DFT results

When a neutral Si-on-Ge antisite (site 3 of 3) in Ge₃Si₅ in R3m (32-atom cell, Si-rich) is calculated with PET-MAD-S 1.6 (machine-learned potential), the E_f is -0.01 eV. When the neutral Li vacancy (site 1 of 2) in Li₂TaNbO₆ in R3 (40-atom cell, from the pure elements) is calculated with SevenNet-0 (machine-learned potential), the E_f is 4.34 eV. We ran r2SCAN+rVV10 on a neutral N interstitial in Hf₃Zr₂N₅ in C2/m (30-atom cell, from the pure elements) (remark: doubtful: it includes the strain energy of another functional's geometry) and found that its E_f is 2.29 eV. We ran PET-MAD-S 1.6 (machine-learned potential) on a neutral Ti-on-Ta antisite in TaTi₃Si₂Ge₂ in Pmmm (32-atom cell, from the pure elements) and found that its E_f is -0.86 eV. When the neutral N vacancy in α-LiSiNO (32-atom cell, from the pure elements) is calculated with GGA-PBE, the E_f is 5.28 eV. We ran AM05 on a neutral Se vacancy (site 2 of 3) in Mg4TeSe3 in R3m (under -3% of biaxial strain in the (0001) plane (on the ordered crystal's own axes), 32-atom cell, from the pure elements) and found that its E_f is 3.99 eV. We ran PBE+D3 on a neutral S interstitial in Sb₂SSeI₂ in Pmn2₁ (24-atom cell, from the pure elements) (remark: doubtful: it includes the strain energy of another functional's geometry) and found that its E_f is 1.35 eV. We ran GGA-PBE on the neutral Si vacancy in 2H-silicon carbide in P6₃mc (48-atom cell, C-rich) and found that its E_f is 7.26 eV. We ran GGA-PBE on a neutral Mo-on-P antisite (site 4 of 5) in TaWMo₃P₅ in P3m1 (30-atom cell, from the pure elements) (remark: doubtful: it includes the strain energy of another functional's geometry) and found that its E_f is 5.09 eV. When a neutral H interstitial defect in WMo₃Se₅Te₃ in P3m1 (36-atom cell, from the pure elements) is calculated with rev-vdW-DF2, the E_f is 0.79 eV. We ran GGA-PBEsol on the neutral Ti vacancy (site 3 of 3) in TaTi₃Si₄ in Pmmm (32-atom cell, from the pure elements) and found that its E_f is 2.07 eV. When a neutral H interstitial in SnO2 in I-42d (24-atom cell, O-rich) is calculated with MACE-MPA-0 (machine-learned potential), the E_f is -0.64 eV.